At the vdW-DF3-opt2 level, tetragonal Ag1 Mg1 Na1 S4 Sn1 in I-4 shows an electron effective mass m* of 0.21 m0.
According to r2SCAN, orthorhombic francium cadmium telluride Fr2CdTe2 in Ibam has an electron effective mass m* of 0.22 m0.
At the HISS+SOC level, Ag2ZnBr4 in I-4 shows an electron effective mass m* of 0.32 m0.
At the MGGAC level, monoclinic Cs1 F6 Ge2 K1 in Pm (remark: doubtful) shows an electron effective mass m* of 2.59 m0.
At the WC level, trigonal yttrium silver sulfide YAgS2 in P-3m1 shows an electron effective mass m* of 0.55 m0.
According to r2SCAN, orthorhombic As2 In5 P3 in Imm2 has an electron effective mass m* of 0.04 m0.
At the LDA level, cubic potassium niobium selenide K3NbSe4 in I-43m shows an electron effective mass m* of 0.85 m0.
According to r2SCAN, CsRb2MgI5 in Immm has an electron effective mass m* of 0.43 m0.
At the PBEsol level, orthorhombic Be4 O1 S3 in Amm2 shows an electron effective mass m* of 0.52 m0.
According to PBEsol, Ag2YGaSe4 in I-4 has an electron effective mass m* of 0.20 m0.
At the MS2 level, CsAu3Te2 in P-3m1 (remark: doubtful) shows an electron effective mass m* of 0.35 m0.
At the r2SCAN level, Cu2MnZrS4 in Fmm2 shows an electron effective mass m* of 0.62 m0.
At the TM level, orthorhombic La2 O4 Se1 Te1 Y2 in Amm2 shows an electron effective mass m* of 5.24 m0.
According to PBEsol, orthorhombic In2 S2 Se2 Sr1 in Cccm has an electron effective mass m* of 0.23 m0.
At the r2SCAN level, LiZn2AlO4 in I-42m shows an electron effective mass m* of 0.34 m0.
At the r2SCAN-L level, monoclinic cesium aluminum sulfide CsAlS2 in C2/c shows an electron effective mass m* of 0.35 m0.
At the r2SCAN+SOC level, rhombohedral Al2 B3 P4 Sb1 in R3m shows an electron effective mass m* of 0.35 m0.
At the r2SCAN level, hexagonal Al1 As1 Ca1 O1 in P6_3mc shows an electron effective mass m* of 0.32 m0.
At the TASK level, RbScTe2 in P-3m1 shows an electron effective mass m* of 0.87 m0.
At the PBEsol level, tetragonal lead calcium fluoride PbCaF4 in I4_1/amd shows an electron effective mass m* of 0.90 m0.
According to LDA, tetragonal Cd2 I1 Sb1 in I-42d has an electron effective mass m* of 0.06 m0.
At the GAM level, triclinic Ga1 In1 O8 Sb2 in P-1 shows an electron effective mass m* of 0.23 m0.
According to optB88-vdW, orthorhombic magnesium tin sulfide Mg4SnS5 in Immm has an electron effective mass m* of 0.36 m0.
At the r2SCAN level, monoclinic Ba5 N2 S2 in C2/m shows an electron effective mass m* of 0.39 m0.